crystal	system	method	remark	result
amorphous In-Ga-Zn oxide (In:Ga:Zn = 1:1:4)	Zn atom (bonded to 4 O at 1.90 to 2.00 Å), defect-free, quenched sample 5	HSE06 on r2SCAN geometries	such values missed their lab check; a learned potential made the glass; the sign means little, as η is near 1	C_Q(⁶⁷Zn) -18.1 MHz
amorphous multicomponent oxide with In, Ga and Zn cations in a mole ratio of 1:3:6	Zn atom (bonded to 4 O; 2.81 Å from the defect) at an O vacancy holding one H (charge +1; as H on metal; the missing O was bonded to 1 Ga and 3 Zn; nearest metals Ga at 1.8 Å, Zn at 2.0 Å, Zn at 2.3 Å, Zn at 2.8 Å and Ga at 3.4 Å)	LAK on r2SCAN geometries	such values missed their lab check; a learned potential made the glass	C_Q(⁶⁷Zn) 30.2 MHz
indium zinc oxide (amorphous, 1 In per 1 Zn)	Zn atom (bonded to 4 O; 3.57 Å from the defect) at an O vacancy holding one H (charge +1; as H on metal; the missing O was bonded to 2 In and 2 Zn; nearest metals Zn at 1.9 Å, In at 2.1 Å, In at 2.2 Å, Zn at 2.3 Å and Zn at 3.0 Å)	LAK on r2SCAN geometries	such values missed their lab check; a learned potential made the glass	C_Q(⁶⁷Zn) 21.6 MHz
low-density non-crystalline InGaZnO4 (mass density 5.24 g/cm³)	Zn atom (bonded to 4 O; 3.06 Å from the defect) at an O vacancy with one H 2.5 Å away (charge -1; as H on metal; the missing O was bonded to 2 In and 2 Zn; the metals nearest to the vacant site are In at 1.7 Å, Zn at 1.8 Å, In at 2.1 Å, Zn at 2.3 Å and Ga at 3.4 Å)	r²SCAN	such values missed their lab check; a learned potential made the glass; it may ionize in a larger cell; metals trap two of the electrons, and in HSE06 such forms are almost never as stable as charge +1	C_Q(⁶⁷Zn) -10.8 MHz; EFG tensor asymmetry 0.65
amorphous In-Zn oxide (In:Zn = 1:5)	Zn atom (bonded to 3 O; to 4 O without the defect; 1.82 Å from the defect) at an O vacancy holding one H (charge -1; as H on metal; the missing O was bonded to 2 In and 1 Zn; nearest metals In at 1.7 Å, Zn at 1.8 Å, In at 2.6 Å, Zn at 2.8 Å and In at 3.0 Å)	LAK on r2SCAN geometries	such values missed their lab check; a learned potential made the glass; it may ionize in a larger cell; metals trap two of the electrons, and in HSE06 such forms are almost never as stable as charge +1	C_Q(⁶⁷Zn) -12.9 MHz
amorphous multicomponent oxide with In, Ga and Zn cations in a mole ratio of 10:1:1	Zn atom (bonded to 5 O; to 4 O without the defect; 3.19 Å from the defect) at an O vacancy with one H 2.5 Å away (charge -1; as H on metal; the missing O was bonded to 3 In and 1 Ga; the metals nearest to the vacant site are Ga at 1.6 Å, In at 2.1 Å, In at 2.2 Å, In at 2.4 Å and In at 3.6 Å)	HSE06 on r2SCAN geometries	such values missed their lab check; a learned potential made the glass; the structure isn't a minimum in HSE06; metals trap two of the electrons, and in HSE06 such forms are almost never as stable as charge +1	C_Q(⁶⁷Zn) 25.0 MHz
amorphous In-Ga-Zn oxide (In:Ga:Zn = 2:1:3)	Zn atom (bonded to 4 O at 1.85 to 2.08 Å), defect-free, quenched sample 5	HSE06 on r2SCAN geometries	such values missed their lab check; a learned potential made the glass	C_Q(⁶⁷Zn) -31.0 MHz
amorphous multicomponent oxide with In, Ga and Zn cations in a mole ratio of 1:3:2	Zn atom (bonded to 5 O at 1.93 to 2.23 Å), quenched sample no. 6, free of defects	HSE06 on r2SCAN geometries	such values missed their lab check; a learned potential made the glass	C_Q(⁶⁷Zn) -22.7 MHz
amorphous Ga-Zn oxide (Ga:Zn = 1:5)	Zn atom (bonded to 4 O; 3.64 Å from the defect) at interstitial H (charge -1; as H on metal; nearest metals Zn at 1.6 Å, Zn at 1.6 Å, Zn at 2.8 Å, Zn at 2.9 Å and Zn at 3.2 Å)	HSE06 on r2SCAN geometries	such values missed their lab check; a learned potential made the glass; usually not the lowest form at this charge; includes a lasting rearrangement of the glass	C_Q(⁶⁷Zn) 30.4 MHz
gallium zinc oxide (amorphous, 1 Ga per 1 Zn)	Zn atom (bonded to 3 O; to 4 O without the defect; 1.88 Å from the defect) at an O vacancy (charge 0; the missing O was bonded to 1 Ga and 3 Zn; nearest metals Zn at 1.5 Å, Zn at 1.6 Å, Zn at 1.9 Å, Ga at 1.9 Å and Zn at 3.7 Å)	HSE06 on r2SCAN geometries	such values missed their lab check; a learned potential made the glass	C_Q(⁶⁷Zn) -23.6 MHz
amorphous multicomponent oxide with In, Ga and Zn cations in a mole ratio of 5:1:3	Zn atom (bonded to 4 O at 1.90 to 2.10 Å), quenched sample no. 6, free of defects	r²SCAN	such values missed their lab check; a learned potential made the glass	C_Q(⁶⁷Zn) -28.3 MHz; EFG tensor asymmetry 0.82
amorphous Ga-Zn oxide (Ga:Zn = 2:1)	Zn atom (neighbours O at 2.03, 2.03, 2.05, 2.06 and 2.11 Å; nearest metal Ga at 2.77 Å; 2.63 Å from the defect) at interstitial H (charge +1; as a hydroxyl; nearest metals Ga at 2.4 Å, Zn at 2.5 Å, Zn at 2.6 Å, Ga at 2.7 Å and Ga at 3.0 Å)	HSE06 on r2SCAN geometries	such values missed their lab check; a learned potential made the glass; includes a lasting rearrangement of the glass	C_Q(⁶⁷Zn) 21.6 MHz; EFG tensor asymmetry 0.32
amorphous multicomponent oxide with In, Ga and Zn cations in a mole ratio of 2:1:2	Zn atom (bonded to 4 O; 3.35 Å from the defect) at an O vacancy holding two H (charge 0; as two H on metals; the missing O was bonded to 2 In and 1 Zn; nearest metals Zn at 2.0 Å, In at 2.1 Å, Zn at 2.9 Å, In at 3.1 Å and Zn at 3.4 Å)	LAK on r2SCAN geometries	such values missed their lab check; a learned potential made the glass; includes a lasting rearrangement of the glass; the sign means little, as η is near 1	C_Q(⁶⁷Zn) -15.2 MHz
amorphous In-Zn oxide (In:Zn = 1:2)	Zn atom (bonded to 4 O; 3.82 Å from the defect) at an O vacancy (charge +2; the missing O was bonded to 2 In and 1 Zn; nearest metals In at 2.1 Å, Zn at 2.2 Å, In at 2.3 Å, Zn at 2.6 Å and Zn at 3.2 Å)	r²SCAN	such values missed their lab check; a learned potential made the glass	C_Q(⁶⁷Zn) 15.5 MHz; EFG tensor asymmetry 0.81
amorphous multicomponent oxide with In, Ga and Zn cations in a mole ratio of 1:1:2	Zn atom (bonded to 4 O at 1.90 to 2.03 Å) (the lower in coupling of 2 such), quenched sample no. 8, free of defects	r²SCAN	such values missed their lab check; a learned potential made the glass	C_Q(⁶⁷Zn) -21.5 MHz; EFG tensor asymmetry 0.65
gallium zinc oxide (amorphous, 1 Ga per 2 Zn)	Zn atom (bonded to 4 O; 3.87 Å from the defect) at an O vacancy (charge +2; the missing O was bonded to 4 Zn; nearest metals Zn at 2.4 Å, Zn at 2.5 Å, Zn at 2.7 Å, Zn at 2.8 Å and Zn at 3.2 Å)	HSE06 on r2SCAN geometries	such values missed their lab check; a learned potential made the glass	C_Q(⁶⁷Zn) 32.1 MHz
amorphous multicomponent oxide with In, Ga and Zn cations in a mole ratio of 3:2:1	Zn atom (bonded to 5 O; 3.68 Å from the defect) at interstitial H (charge -1; as a hydroxyl; nearest metals Ga at 2.5 Å, In at 2.7 Å, In at 2.9 Å, In at 2.9 Å and In at 3.0 Å)	HSE06 on r2SCAN geometries	such values missed their lab check; a learned potential made the glass; it may ionize in a larger cell; metals trap two of the electrons, and in HSE06 such forms are almost never as stable as charge +1; includes a lasting rearrangement of the glass; the sign means little, as η is near 1	C_Q(⁶⁷Zn) -10.3 MHz
amorphous multicomponent oxide with In, Ga and Zn cations in a mole ratio of 5:1:6	Zn atom (bonded to 5 O; 3.85 Å from the defect) at interstitial H (charge +1; as a hydroxyl; nearest metals Zn at 2.4 Å, Zn at 2.4 Å, In at 2.6 Å, Ga at 2.7 Å and In at 2.9 Å)	LAK on r2SCAN geometries	such values missed their lab check; a learned potential made the glass	C_Q(⁶⁷Zn) -22.0 MHz
amorphous In-Ga-Zn oxide (In:Ga:Zn = 2:3:1)	Zn atom (bonded to 5 O at 1.92 to 2.39 Å), defect-free, quenched sample 4	r²SCAN	such values missed their lab check; a learned potential made the glass	C_Q(⁶⁷Zn) 21.3 MHz; EFG tensor asymmetry 0.59
indium zinc oxide (amorphous, 1 In per 3 Zn)	Zn atom (bonded to 5 O; 3.18 Å from the defect) at an O vacancy holding one H (charge -1; as H on metal; the missing O was bonded to 1 In and 3 Zn; nearest metals Zn at 1.9 Å, Zn at 2.0 Å, Zn at 2.1 Å, In at 2.2 Å and Zn at 3.1 Å)	HSE06 on r2SCAN geometries	such values missed their lab check; a learned potential made the glass; it may ionize in a larger cell; metals trap two of the electrons, and in HSE06 such forms are almost never as stable as charge +1	C_Q(⁶⁷Zn) 20.5 MHz
indium zinc oxide (amorphous, 2 In per 1 Zn)	Zn atom (bonded to 5 O; 3.69 Å from the defect) at interstitial H (charge -1; as H on metal; nearest metals Zn at 1.7 Å, In at 2.1 Å, In at 2.2 Å, In at 3.0 Å and In at 3.0 Å)	r²SCAN	such values missed their lab check; a learned potential made the glass; usually not the lowest form at this charge	C_Q(⁶⁷Zn) 14.1 MHz; EFG tensor asymmetry 0.72
amorphous multicomponent oxide with In, Ga and Zn cations in a mole ratio of 3:1:2	Zn atom (bonded to 4 O; 3.25 Å from the defect) at an O vacancy (charge 0; the missing O was bonded to 3 In and 1 Ga; nearest metals In at 1.9 Å, In at 2.1 Å, In at 2.3 Å, Ga at 2.9 Å and Zn at 3.3 Å)	r²SCAN	such values missed their lab check; a learned potential made the glass	C_Q(⁶⁷Zn) 8.8 MHz; EFG tensor asymmetry 0.78
amorphous multicomponent oxide with In, Ga and Zn cations in a mole ratio of 4:2:3	Zn atom (bonded to 3 O; to 4 O without the defect; 3.77 Å from the defect) at an O vacancy with one H 2.7 Å away (charge -1; as H on metal; the missing O was bonded to 1 In, 1 Ga and 1 Zn; the metals nearest to the vacant site are Zn at 1.8 Å, In at 1.8 Å, In at 2.8 Å, In at 2.9 Å and Ga at 3.1 Å)	HSE06 on r2SCAN geometries	such values missed their lab check; a learned potential made the glass; metals trap two of the electrons, and in HSE06 such forms are almost never as stable as charge +1	C_Q(⁶⁷Zn) 47.9 MHz